Formula & Space group & Case & Theory & Result \\
\hline
Hf$_3$PdN & Cmcm & elements: metals & DFT (r2SCAN) & minimum site-exchange energy of two unlike atoms 3.83 eV \\
BaZnGe & P6$_3$/mmc & - & r²SCAN+rVV10 & ρ$_{calc}$ 5.61 g/cm3; energy relative to competing phases -44 meV/atom; atomisation energy per atom 3.26 eV/atom; DOS at the Fermi level 0.17 per eV per atom \\
RbBeBr$_3$ & C2/m & - & the study of doping limits (r²SCAN+rVV10, against HSE06's band edges) & E$_{CBM}$ − E$_{pin}$ for n-type doping 2.22 eV \\
KZn11 & I41/amd, no. 141 & - & DFT (r2SCAN) & volume per atom 16.1 Å³ per atom \\
zinc-blende ZnO & - & - & an optimally tuned hybrid (PBE-based, with a spin-orbit correction) & calculated energy difference ΔE$_g$ between the smallest direct and fundamental band gaps using the optimally tuned (OT) hybrid 0.00 eV \\
Zr$_4$Mo$_7$SeO$_{32}$ & P1 & - & r²SCANh & magnetic moment 0.00 μB per atom \\
MgV$_{47}$N$_{24}$ (021) & Cm & - & DFT-PBEsol & surface energy σ 2.94 J/m2 \\
Ni2Ge & Pnma & - & r²SCAN, from the Fermi surface & mean plasma frequency 4.16 eV \\
Ta$_3$Mo$_3$N$_4$ (001) & P4mm & - & RPBE & E$_{ad}$ of H using RPBE -0.136 eV \\
Al$_{32}$Ge$_{16}$Te$_{15}$S & P$\bar{4}$ & - & HSEsol & calculated energy gap 1.51 eV \\
Rh$_2$ZnGe & Fm$\bar{3}$m & - & DFT (r2SCAN) & heat of formation -0.52 eV/atom \\
Au$_2$SnSe$_3$ & Cc & - & hybrid DFT (HSE06) & calculated energy gap 1.24 eV \\
La$_8$Ti$_8$NbSb$_7$O$_{48}$ & P312 & - & hybrid DFT (HSE06) & calculated band-gap energy (incl. SOC) 4.75 eV; ρ$_{calc}$ 5.47 g/cm3; energy relative to competing phases 1 meV/atom \\
ScGaO$_3$ & C2/m & - & DFT (r2SCAN) & volume per atom 11.8 Å³ per atom \\
Hg$_4$BeSe$_5$ & I$\bar{4}$ & aluminum interstitial (Al$_{\mathrm{i}}$) & the study of a defect (r²SCAN+rVV10, against HSE06's band edges) & energy of formation of the defect with the Fermi energy at the gap centre, in the growth limit that favours it 0.40 eV; ΔE$_f$ of the interstitial (E$_F$ at mid-gap, μ of the pure element) -1.43 eV \\
CsAu$_2$Bi$_2$ & P2$_1$/m & neutral bismuth-site vacancy (V$_{\mathrm{Bi}}$) & r²SCAN+rVV10 & change in net magnetic moment per vacancy 0.00 Bohr magnetons \\